diamond cubic Si (space group Fd-3m), Au on Si's site next to interstitial Cr, charge 0, spin 3/2, about C3v symmetry, nucleus: Si with 4 Si at 2.32 to 2.35 Å, 4.83 Å from the atom with the most spin, mean of 3 alike by HSE06 (remark: may be spin-contaminated; sensitive to the k-mesh; the isotropic part lacks core polarization) -> ²⁹Si HFC Axx (principal value of smallest magnitude) -6.22 MHz, middle principal silicon-29 HFC value by magnitude -6.62 MHz, largest-magnitude principal component of A(²⁹Si) -6.69 MHz
4H-SiC (space group No. 186), defect pair of silicon-site vanadium and a carbon vacancy, 4H polytype, charge 0, spin 1/2, on the hexagonal site of C and the hexagonal site of Si, about Cs symmetry, nucleus: Si with 3 C at 1.86 to 1.90 Å, 2.79 Å from the atom with the most spin, mean of 2 alike by HSE06 (remark: the isotropic part lacks core polarization) -> ²⁹Si HFC Axx (principal value of smallest magnitude) 30.5 MHz, middle principal silicon-29 HFC value by magnitude 34.1 MHz, largest-magnitude principal component of A(²⁹Si) 37.3 MHz